Relaxed structures from a DFT study of the Au vacancy at the coherent twin boundary on (111) in Au (Fm-3m)

They can include metastable forms, forms that only their symmetry keeps from distorting, and reference structures, such as a clean host or a free molecule. Many lattices were held, and may come from another functional. Learned potentials proposed many of the starting structures, and made any amorphous part.

A periodic cell with the fault and a point defect at one site (167 Au atoms), relaxed in r2SCAN:
167
Lattice="8.7537 -5.054 0 0 10.108 0 0 0 33.4169" pbc="T T T"
Au 0 0 -0.001
Au 5.835 -3.369 2.37
Au 1.455 -0.84 2.39
Au 4.377 -0.845 2.374
Au 7.297 -0.841 2.374
Au 0 1.681 2.39
Au 2.918 1.685 2.37
Au 5.834 1.686 2.374
Au 1.457 4.213 2.374
Au 4.377 4.209 2.374
Au 7.298 4.214 2.39
Au 0 6.738 2.37
Au 2.92 6.74 2.374
Au 7.325 -4.229 4.802
Au 2.908 -1.679 4.761
Au 5.841 -1.691 4.753
Au 1.429 0.825 4.802
Au 4.369 0.841 4.753
Au 7.298 0.85 4.753
Au 0 3.357 4.761
Au 2.913 3.363 4.753
Au 5.846 3.375 4.761
Au 1.456 5.904 4.753
Au 4.385 5.895 4.753
Au 0 8.458 4.802
Au 7.323 -2.576 7.132
Au 4.381 -2.529 7.132
Au 2.862 0 7.132
Au 5.836 0 7.132
Au 1.431 2.478 7.132
Au 4.373 2.525 7.132
Au 7.323 2.576 7.132
Au 0 5.058 7.132
Au 2.918 5.054 7.132
Au 5.892 5.054 7.132
Au 1.431 7.63 7.132
Au 7.325 -4.229 9.462
Au 2.908 -1.679 9.502
Au 5.841 -1.691 9.511
Au 1.429 0.825 9.462
Au 4.369 0.841 9.511
Au 7.298 0.85 9.511
Au 0 3.357 9.502
Au 2.913 3.363 9.511
Au 5.846 3.375 9.502
Au 1.456 5.904 9.511
Au 4.385 5.895 9.511
Au 0 8.458 9.462
Au 5.835 -3.369 11.894
Au 1.455 -0.84 11.874
Au 4.377 -0.845 11.889
Au 7.297 -0.841 11.889
Au 0 1.681 11.874
Au 2.918 1.685 11.894
Au 5.834 1.686 11.889
Au 1.457 4.213 11.889
Au 4.377 4.209 11.889
Au 7.298 4.214 11.874
Au 0 6.738 11.894
Au 2.92 6.74 11.889
Au 4.375 -2.526 14.282
Au 7.296 -2.528 14.271
Au 0 0 14.264
Au 2.917 -0.001 14.271
Au 5.836 0 14.279
Au 1.458 2.526 14.271
Au 4.378 2.528 14.282
Au 7.295 2.529 14.271
Au 0 5.052 14.282
Au 2.918 5.054 14.279
Au 5.837 5.053 14.271
Au 1.459 7.583 14.271
Au 7.296 -4.212 16.659
Au 2.917 -1.684 16.664
Au 5.837 -1.686 16.664
Au 1.458 0.842 16.659
Au 4.375 0.841 16.664
Au 7.295 0.844 16.664
Au 0 3.368 16.664
Au 2.916 3.368 16.664
Au 5.837 3.37 16.664
Au 1.459 5.898 16.664
Au 4.379 5.895 16.664
Au 0 8.425 16.659
Au 5.837 -3.37 19.053
Au 1.458 -0.842 19.051
Au 4.377 -0.843 19.052
Au 7.295 -0.842 19.052
Au 0 1.684 19.051
Au 2.917 1.684 19.053
Au 5.835 1.685 19.052
Au 1.458 4.212 19.052
Au 4.377 4.211 19.052
Au 7.296 4.212 19.051
Au 0 6.74 19.053
Au 2.918 6.739 19.052
Au 4.378 -2.527 21.442
Au 7.296 -2.527 21.44
Au 0 0 21.442
Au 2.918 -0.001 21.44
Au 5.836 0 21.44
Au 1.458 2.527 21.44
Au 4.376 2.526 21.442
Au 7.294 2.528 21.44
Au 0 5.055 21.442
Au 2.918 5.054 21.44
Au 5.836 5.053 21.44
Au 1.46 7.582 21.44
Au 7.295 -4.212 23.84
Au 2.918 -1.685 23.84
Au 5.837 -1.684 23.84
Au 1.459 0.842 23.84
Au 4.377 0.841 23.84
Au 7.294 0.843 23.84
Au 0 3.369 23.84
Au 2.917 3.37 23.84
Au 5.836 3.369 23.84
Au 1.46 5.897 23.84
Au 4.377 5.895 23.84
Au 0 8.423 23.84
Au 4.378 -2.527 26.239
Au 7.296 -2.527 26.24
Au 0 0 26.239
Au 2.918 -0.001 26.24
Au 5.836 0 26.24
Au 1.458 2.527 26.24
Au 4.376 2.526 26.239
Au 7.294 2.528 26.24
Au 0 5.055 26.239
Au 2.918 5.054 26.24
Au 5.836 5.053 26.24
Au 1.46 7.582 26.24
Au 5.837 -3.37 28.628
Au 1.458 -0.842 28.63
Au 4.377 -0.843 28.628
Au 7.295 -0.842 28.628
Au 0 1.684 28.63
Au 2.917 1.684 28.628
Au 5.835 1.685 28.628
Au 1.458 4.212 28.628
Au 4.377 4.211 28.628
Au 7.296 4.212 28.63
Au 0 6.74 28.628
Au 2.918 6.739 28.628
Au 7.296 -4.212 31.022
Au 2.917 -1.684 31.017
Au 5.837 -1.686 31.016
Au 1.458 0.842 31.022
Au 4.375 0.841 31.016
Au 7.295 0.844 31.016
Au 0 3.368 31.017
Au 2.916 3.368 31.016
Au 5.837 3.37 31.017
Au 1.459 5.898 31.016
Au 4.379 5.895 31.016
Au 0 8.425 31.022
Au 4.375 -2.526 33.398
Au 7.296 -2.528 33.409
Au 2.917 -0.001 33.409
Au 5.836 0 33.401
Au 1.458 2.526 33.409
Au 4.378 2.528 33.398
Au 7.295 2.529 33.409
Au 0 5.052 33.398
Au 2.918 5.054 33.401
Au 5.837 5.053 33.409
Au 1.459 7.583 33.409

A periodic cell with the fault and a point defect at one site (167 Au atoms), relaxed in r2SCAN:
167
Lattice="8.7537 -5.054 0 0 10.108 0 0 0 33.4169" pbc="T T T"
Au 0.003 0.002 0.004
Au 2.915 0.002 0.004
Au 1.459 2.523 0.004
Au 5.846 -3.37 2.372
Au 7.301 -0.851 2.372
Au 1.459 -0.806 2.415
Au 4.366 -0.836 2.377
Au 0.031 1.667 2.415
Au 2.887 1.667 2.415
Au 5.826 1.684 2.372
Au 1.459 4.2 2.377
Au 4.371 4.203 2.372
Au 7.305 4.218 2.377
Au 0.004 6.748 2.372
Au 2.914 6.748 2.372
Au 7.353 -4.211 4.737
Au 5.837 -1.685 4.736
Au 2.889 -1.634 4.737
Au 4.318 0.842 4.737
Au 7.295 0.842 4.733
Au 0.029 3.319 4.737
Au 2.889 3.319 4.737
Au 5.834 3.369 4.736
Au 1.459 5.898 4.736
Au 4.377 5.896 4.733
Au 0.029 8.474 4.737
Au 4.371 -2.521 7.109
Au 7.307 -2.534 7.114
Au 0.025 0.014 7.073
Au 2.893 0.014 7.073
Au 5.828 0.003 7.109
Au 1.459 2.498 7.073
Au 4.365 2.52 7.114
Au 7.301 2.533 7.109
Au 0.002 5.046 7.109
Au 2.916 5.046 7.109
Au 5.844 5.057 7.109
Au 1.459 7.595 7.114
Au 7.297 -4.212 9.506
Au 2.917 -1.683 9.506
Au 5.835 -1.684 9.5
Au 1.459 0.842 9.489
Au 4.375 0.842 9.506
Au 7.295 0.842 9.5
Au 0.001 3.368 9.506
Au 2.917 3.368 9.506
Au 5.836 3.37 9.5
Au 1.459 5.896 9.5
Au 4.377 5.896 9.5
Au 0.001 8.425 9.506
Au 5.835 -3.368 11.891
Au 1.459 -0.84 11.888
Au 4.377 -0.843 11.889
Au 7.293 -0.842 11.891
Au 0.002 1.684 11.888
Au 2.916 1.684 11.888
Au 5.837 1.686 11.891
Au 1.459 4.212 11.889
Au 4.378 4.212 11.891
Au 7.294 4.211 11.889
Au 0 6.737 11.891
Au 2.918 6.737 11.891
Au 4.377 -2.526 14.279
Au 7.295 -2.527 14.278
Au 0 0 14.278
Au 2.918 0 14.278
Au 5.835 0 14.279
Au 1.459 2.527 14.278
Au 4.377 2.527 14.278
Au 7.295 2.528 14.279
Au 0.001 5.053 14.279
Au 2.917 5.053 14.279
Au 5.837 5.054 14.279
Au 1.459 7.581 14.278
Au 7.295 -4.211 16.668
Au 2.918 -1.684 16.668
Au 5.836 -1.685 16.668
Au 1.459 0.842 16.665
Au 4.376 0.842 16.668
Au 7.295 0.842 16.667
Au 0 3.369 16.668
Au 2.918 3.369 16.668
Au 5.836 3.369 16.668
Au 1.459 5.897 16.668
Au 4.377 5.896 16.667
Au 0 8.424 16.668
Au 5.836 -3.37 19.057
Au 1.459 -0.841 19.057
Au 4.377 -0.842 19.057
Au 7.295 -0.842 19.057
Au 0.001 1.684 19.057
Au 2.917 1.684 19.057
Au 5.836 1.684 19.057
Au 1.459 4.212 19.057
Au 4.376 4.212 19.057
Au 7.295 4.212 19.057
Au 0 6.739 19.057
Au 2.918 6.739 19.057
Au 4.377 -2.527 21.446
Au 7.295 -2.527 21.446
Au 0 0 21.446
Au 2.918 0 21.446
Au 5.836 0 21.446
Au 1.459 2.527 21.446
Au 4.377 2.527 21.446
Au 7.295 2.527 21.446
Au 0 5.054 21.446
Au 2.918 5.054 21.446
Au 5.836 5.054 21.446
Au 1.459 7.581 21.446
Au 7.295 -4.213 23.846
Au 2.919 -1.684 23.846
Au 5.837 -1.685 23.846
Au 1.459 0.842 23.845
Au 4.377 0.841 23.846
Au 7.295 0.842 23.846
Au 0.001 3.37 23.846
Au 2.917 3.37 23.846
Au 5.835 3.369 23.846
Au 1.459 5.897 23.846
Au 4.377 5.896 23.846
Au -0.001 8.424 23.846
Au 4.377 -2.527 26.245
Au 7.296 -2.528 26.245
Au 0.001 0 26.246
Au 2.917 0 26.246
Au 5.836 0 26.245
Au 1.459 2.526 26.246
Au 4.376 2.526 26.245
Au 7.294 2.527 26.245
Au 0 5.054 26.245
Au 2.918 5.054 26.245
Au 5.836 5.054 26.245
Au 1.459 7.582 26.245
Au 5.837 -3.37 28.633
Au 1.459 -0.841 28.638
Au 4.375 -0.841 28.633
Au 7.296 -0.843 28.633
Au 0.001 1.684 28.638
Au 2.917 1.684 28.638
Au 5.834 1.684 28.633
Au 1.459 4.21 28.633
Au 4.376 4.211 28.633
Au 7.296 4.213 28.633
Au 0 6.74 28.633
Au 2.918 6.74 28.633
Au 7.295 -4.212 31.026
Au 2.918 -1.684 31.026
Au 5.834 -1.684 31.016
Au 1.459 0.842 31.031
Au 4.376 0.841 31.026
Au 7.295 0.842 31.019
Au 0.001 3.369 31.026
Au 2.917 3.369 31.026
Au 5.838 3.37 31.016
Au 1.459 5.894 31.016
Au 4.377 5.896 31.019
Au 0 8.424 31.026
Au 4.379 -2.526 33.409
Au 7.294 -2.526 33.403
Au 5.836 -0.002 33.409
Au 4.378 2.528 33.403
Au 7.293 2.528 33.409
Au 0.002 5.055 33.409
Au 2.916 5.055 33.409
Au 5.836 5.052 33.409
Au 1.459 7.58 33.403

A periodic cell with the fault and a point defect at one site (167 Au atoms), relaxed in r2SCAN:
167
Lattice="8.7537 -5.054 0 0 10.108 0 0 0 33.4169" pbc="T T T"
Au 2.918 0.035 0.03
Au 1.489 2.509 0.03
Au 4.346 2.509 0.03
Au 5.836 -3.369 2.352
Au 1.487 -0.793 2.353
Au 4.349 -0.793 2.353
Au 7.295 -0.843 2.352
Au 0.057 1.684 2.353
Au 5.779 1.684 2.353
Au 1.488 4.162 2.353
Au 4.348 4.162 2.353
Au 7.294 4.211 2.352
Au 0 6.739 2.352
Au 2.918 6.739 2.352
Au 7.305 -4.211 4.714
Au 2.918 -1.675 4.714
Au 5.83 -1.677 4.714
Au 7.285 0.843 4.714
Au 1.489 0.86 4.678
Au 4.347 0.86 4.678
Au 2.918 3.335 4.678
Au 0.008 3.365 4.714
Au 5.828 3.365 4.714
Au 1.463 5.888 4.714
Au 4.373 5.888 4.714
Au 0.005 8.431 4.714
Au 4.378 -2.525 7.105
Au 7.296 -2.529 7.105
Au 2.918 0.004 7.095
Au 5.842 -0.004 7.115
Au 1.463 2.525 7.095
Au 4.373 2.525 7.095
Au 7.293 2.525 7.105
Au 0.002 5.054 7.105
Au 2.918 5.061 7.115
Au 5.834 5.054 7.105
Au 8.747 5.05 7.115
Au 1.458 7.583 7.105
Au 7.294 -4.21 9.507
Au 2.918 -1.682 9.498
Au 5.835 -1.686 9.507
Au 1.46 0.843 9.499
Au 4.375 0.843 9.499
Au 7.295 0.844 9.507
Au 0.002 3.368 9.498
Au 2.918 3.368 9.499
Au 5.834 3.368 9.498
Au 1.457 5.896 9.507
Au 4.379 5.896 9.507
Au 0.001 8.422 9.507
Au 5.836 -3.369 11.895
Au 1.46 -0.841 11.891
Au 4.376 -0.841 11.891
Au 7.296 -0.843 11.889
Au 0.002 1.684 11.891
Au 2.918 1.685 11.89
Au 5.834 1.684 11.891
Au 1.46 4.21 11.891
Au 4.376 4.21 11.891
Au 7.294 4.211 11.889
Au 0 6.739 11.895
Au 2.918 6.74 11.889
Au 4.376 -2.527 14.281
Au 7.295 -2.527 14.281
Au 0 0 14.281
Au 2.918 0 14.282
Au 5.836 0 14.281
Au 1.459 2.527 14.282
Au 4.377 2.527 14.282
Au 7.294 2.527 14.281
Au 0 5.053 14.281
Au 2.918 5.054 14.281
Au 5.836 5.053 14.281
Au 1.459 7.581 14.281
Au 7.295 -4.211 16.671
Au 2.918 -1.685 16.672
Au 5.835 -1.685 16.671
Au 1.459 0.842 16.671
Au 4.377 0.842 16.671
Au 7.295 0.843 16.671
Au 0 3.369 16.672
Au 2.918 3.369 16.671
Au 5.836 3.369 16.672
Au 1.458 5.896 16.671
Au 4.377 5.896 16.671
Au 0.001 8.423 16.671
Au 5.836 -3.369 19.062
Au 1.459 -0.842 19.062
Au 4.377 -0.842 19.062
Au 7.294 -0.842 19.063
Au 0 1.685 19.062
Au 2.918 1.685 19.062
Au 5.836 1.685 19.062
Au 1.459 4.212 19.062
Au 4.377 4.212 19.062
Au 7.295 4.212 19.063
Au 0 6.739 19.062
Au 2.918 6.738 19.063
Au 4.377 -2.527 21.453
Au 7.295 -2.527 21.453
Au 0 0 21.454
Au 2.918 0.001 21.453
Au 5.835 0 21.454
Au 1.46 2.526 21.453
Au 4.376 2.526 21.453
Au 7.295 2.526 21.453
Au 0.001 5.054 21.453
Au 2.918 5.053 21.454
Au 5.835 5.054 21.453
Au 1.459 7.581 21.453
Au 7.295 -4.212 23.854
Au 2.918 -1.683 23.853
Au 5.836 -1.685 23.854
Au 1.46 0.843 23.856
Au 4.376 0.843 23.856
Au 7.295 0.842 23.854
Au 0.001 3.369 23.853
Au 2.918 3.368 23.856
Au 5.835 3.369 23.853
Au 1.459 5.897 23.854
Au 4.377 5.897 23.854
Au 0 8.423 23.854
Au 4.377 -2.525 26.253
Au 7.297 -2.528 26.253
Au 0.002 0.001 26.253
Au 2.918 0.001 26.259
Au 5.834 0.001 26.253
Au 1.46 2.526 26.259
Au 4.376 2.526 26.259
Au 7.293 2.526 26.253
Au 0.002 5.053 26.253
Au 2.918 5.052 26.253
Au 5.834 5.053 26.253
Au 1.459 7.583 26.253
Au 5.836 -3.369 28.638
Au 1.459 -0.841 28.646
Au 4.377 -0.841 28.646
Au 7.292 -0.841 28.634
Au 0.001 1.684 28.646
Au 5.835 1.684 28.646
Au 1.46 4.212 28.646
Au 4.376 4.212 28.646
Au 7.297 4.213 28.634
Au 0 6.739 28.638
Au 2.918 6.736 28.634
Au 2.918 1.685 28.652
Au 5.838 -1.684 31.028
Au 8.752 -1.684 31.021
Au 1.462 0.844 31.04
Au 4.374 0.844 31.04
Au 7.295 0.841 31.028
Au 2.918 3.365 31.04
Au 5.838 3.37 31.021
Au 8.752 3.37 31.028
Au 1.46 5.898 31.028
Au 4.376 5.898 31.028
Au 7.294 5.895 31.028
Au 2.918 8.421 31.021
Au 4.373 -2.517 33.407
Au 7.305 -2.528 33.407
Au 0.007 0.004 33.408
Au 5.829 0.004 33.408
Au 7.284 2.526 33.407
Au 0.006 5.046 33.407
Au 2.918 5.046 33.408
Au 5.83 5.046 33.407
Au 1.463 7.591 33.407

A periodic cell with the fault and a point defect at one site (167 Au atoms), relaxed in r2SCAN:
167
Lattice="8.7537 -5.054 0 0 10.108 0 0 0 33.4169" pbc="T T T"
Au 5.845 -3.375 2.329
Au 7.299 -0.852 2.332
Au 1.428 -0.824 2.291
Au 4.367 -0.841 2.332
Au 0 1.649 2.291
Au 2.909 1.679 2.329
Au 5.842 1.693 2.332
Au 1.455 4.202 2.332
Au 4.387 4.213 2.332
Au 7.326 4.23 2.291
Au 0 6.749 2.329
Au 2.912 6.747 2.332
Au 7.298 -4.214 4.699
Au 2.919 -1.685 4.717
Au 5.834 -1.685 4.711
Au 1.456 0.84 4.699
Au 4.377 0.844 4.711
Au 7.296 0.841 4.711
Au 0 3.371 4.717
Au 2.92 3.368 4.711
Au 5.834 3.369 4.717
Au 1.457 5.895 4.711
Au 4.377 5.898 4.711
Au 0 8.427 4.699
Au 4.38 -2.529 7.115
Au 7.295 -2.528 7.104
Au 0 0 7.099
Au 2.917 0 7.104
Au 5.836 0 7.112
Au 1.459 2.526 7.104
Au 4.374 2.525 7.115
Au 7.295 2.528 7.104
Au 0 5.058 7.115
Au 2.918 5.054 7.112
Au 5.837 5.054 7.104
Au 1.458 7.582 7.104
Au 7.296 -4.212 9.505
Au 2.918 -1.685 9.507
Au 5.838 -1.686 9.509
Au 1.458 0.842 9.505
Au 4.375 0.841 9.509
Au 7.294 0.845 9.509
Au 0 3.369 9.507
Au 2.916 3.368 9.509
Au 5.836 3.369 9.507
Au 1.459 5.899 9.509
Au 4.379 5.895 9.509
Au 0 8.425 9.505
Au 5.837 -3.37 11.898
Au 1.459 -0.842 11.897
Au 4.377 -0.843 11.897
Au 7.295 -0.842 11.897
Au 0 1.684 11.897
Au 2.916 1.684 11.898
Au 5.835 1.685 11.897
Au 1.458 4.212 11.897
Au 4.377 4.211 11.897
Au 7.295 4.212 11.897
Au 0 6.74 11.898
Au 2.919 6.739 11.897
Au 4.377 -2.527 14.288
Au 7.295 -2.527 14.288
Au 0 0 14.288
Au 2.918 0 14.288
Au 5.836 0 14.287
Au 1.459 2.527 14.288
Au 4.376 2.527 14.288
Au 7.295 2.527 14.288
Au 0 5.054 14.288
Au 2.918 5.054 14.287
Au 5.836 5.054 14.288
Au 1.459 7.581 14.288
Au 7.295 -4.212 16.678
Au 2.918 -1.684 16.678
Au 5.836 -1.684 16.678
Au 1.459 0.842 16.678
Au 4.377 0.842 16.678
Au 7.294 0.842 16.678
Au 0 3.369 16.678
Au 2.918 3.37 16.678
Au 5.836 3.37 16.678
Au 1.46 5.896 16.678
Au 4.376 5.896 16.678
Au 0 8.423 16.678
Au 5.836 -3.369 19.069
Au 1.458 -0.842 19.069
Au 4.376 -0.842 19.069
Au 7.294 -0.843 19.069
Au 0 1.684 19.069
Au 2.918 1.685 19.069
Au 5.837 1.685 19.069
Au 1.459 4.211 19.069
Au 4.377 4.212 19.069
Au 7.296 4.212 19.069
Au 0 6.739 19.069
Au 2.917 6.739 19.069
Au 4.376 -2.527 21.458
Au 7.295 -2.528 21.459
Au 0 0 21.462
Au 2.917 0.001 21.459
Au 5.836 0 21.459
Au 1.459 2.526 21.459
Au 4.378 2.527 21.458
Au 7.296 2.528 21.459
Au 0 5.053 21.458
Au 2.918 5.054 21.459
Au 5.837 5.055 21.459
Au 1.458 7.582 21.459
Au 7.295 -4.212 23.865
Au 2.916 -1.684 23.858
Au 5.837 -1.685 23.858
Au 1.458 0.842 23.865
Au 4.376 0.842 23.858
Au 7.295 0.844 23.858
Au 0 3.367 23.858
Au 2.917 3.369 23.858
Au 5.838 3.37 23.858
Au 1.459 5.898 23.858
Au 4.378 5.896 23.858
Au 0 8.424 23.865
Au 4.375 -2.526 26.251
Au 7.296 -2.527 26.262
Au 0 0 26.268
Au 2.917 -0.001 26.262
Au 5.836 0 26.255
Au 1.458 2.527 26.262
Au 4.379 2.528 26.251
Au 7.294 2.528 26.262
Au 0 5.052 26.251
Au 2.918 5.054 26.255
Au 5.836 5.053 26.262
Au 1.459 7.582 26.262
Au 5.835 -3.369 28.638
Au 4.377 -0.845 28.644
Au 7.297 -0.841 28.644
Au 2.919 1.685 28.638
Au 5.834 1.685 28.644
Au 1.457 4.213 28.644
Au 4.377 4.209 28.644
Au 0 6.737 28.638
Au 2.92 6.739 28.644
Au 1.456 -0.841 28.656
Au 0 1.681 28.656
Au 7.298 4.213 28.656
Au 2.908 -1.679 31.027
Au 5.842 -1.693 31.023
Au 4.367 0.841 31.023
Au 7.298 0.852 31.023
Au 0 3.358 31.027
Au 2.912 3.361 31.023
Au 5.845 3.375 31.027
Au 1.455 5.906 31.023
Au 4.387 5.895 31.023
Au 7.326 -4.23 31.064
Au 1.428 0.824 31.064
Au 0 8.459 31.064
Au 7.323 -2.576 33.386
Au 4.377 -2.527 33.386
Au 2.861 0 33.386
Au 5.836 0 33.386
Au 1.43 2.478 33.386
Au 4.377 2.527 33.386
Au 7.323 2.576 33.386
Au 0 5.054 33.386
Au 2.918 5.054 33.386
Au 5.893 5.054 33.386
Au 1.431 7.63 33.386
